{"compound": "Ge (Fd-3m) with B on 0.781% of the Ge sites (3.4×10²⁰ cm⁻³)", "system": "periodic array of neutral dopants, at the undoped r2SCAN lattice, no spin-orbit coupling, conduction band edge taken at L", "method": "TASK on r2SCAN geometries", "remark": "not checked against measurements", "depth of the Fermi level below the VBM (pristine host, same hole density, compensating jellium) [eV]": 0.235}
{"compound": "SiGe (F-43m) with B replacing 3.12% of the Ge atoms (7.3×10²⁰ cm⁻³)", "system": "ordered alloy phase, periodic dopants in the neutral charge state, undoped r2SCAN lattice vectors, spin-orbit effects omitted", "method": "HSE06 on r2SCAN geometries", "remark": "not checked against measurements", "depth of the Fermi level below the VBM (pristine host, same hole density, compensating jellium) [eV]": 0.295}
{"compound": "InAs (F-43m) with Ge replacing 3.12% of the As atoms (5.6×10²⁰ cm⁻³)", "system": "periodic impurity array (q = 0), undoped r2SCAN+rVV10 latt. params., w/o SOC", "method": "r2SCAN", "remark": "not checked against measurements", "EV − EF [eV]": 0.168, "Fermi level position below the conduction band minimum [eV]": 0.271}
{"compound": "heavily Be-doped GaN (P6₃mc) at a doping level of 9.2×10²⁰ cm⁻³ (2.08% of Ga replaced)", "system": "periodically doped with neutral impurities, r2SCAN cell parameters from before doping, excluding SOC", "method": "HSE06 on r2SCAN geometries", "remark": "not checked against measurements", "E_VBM − EF (pristine host, rigid bands, equal hole concentration) [eV]": 0.138, "Fermi-level DOS of the undoped crystal in the rigid-band approximation (RBA) at the same hole density p [per eV per cm³]": 1e+22}
{"compound": "Ge (Fd-3m) with Al on 0.781% of the Ge sites (3.4×10²⁰ cm⁻³)", "system": "periodic array of neutral dopants, at the undoped r2SCAN lattice, no spin-orbit coupling, conduction band edge taken at L", "method": "r2SCAN", "remark": "not checked against measurements", "EV − EF [eV]": 0.210, "Fermi level position below the conduction band minimum [eV]": 0.646}
{"compound": "Si3Ge (P-4m2) with Ga on 2.08% of the Ge sites (2.5×10²⁰ cm⁻³)", "system": "ordered alloy, periodic array of neutral dopants, at the undoped r2SCAN lattice, no spin-orbit coupling", "method": "r2SCAN", "remark": "not checked against measurements", "E_VBM − EF (pristine host, rigid bands, equal hole concentration) [eV]": 0.147, "Fermi-level DOS of the undoped crystal in the rigid-band approximation (RBA) at the same hole density p [per eV per cm³]": 2.9e+21}
{"compound": "gallium-doped silicon (Fd-3m) with a substitutional dopant concentration of 9.2×10²⁰ cm⁻³ (1.85 at.%)", "system": "periodically doped with neutral impurities, r2SCAN cell parameters from before doping, excluding SOC", "method": "TASK on r2SCAN geometries", "remark": "not checked against measurements", "EV − EF [eV]": 0.324, "Fermi level position below the conduction band minimum [eV]": 1.239}
{"compound": "boron-doped 4H-SiC (P6_3mc) containing 1.0×10²¹ cm⁻³ of substitutional B_Si (2.08% of that sublattice)", "system": "uncharged dopants in a regular array, each on a hexagonal site next to 4 carbon atoms, r2SCAN lattice as before doping, 3m symmetry at the dopant, SOC ignored", "method": "r2SCAN", "remark": "not checked against measurements; another form is close in energy, and other methods may prefer it", "depth of the Fermi level below the VBM (pristine host, same hole density, compensating jellium) [eV]": 0.162}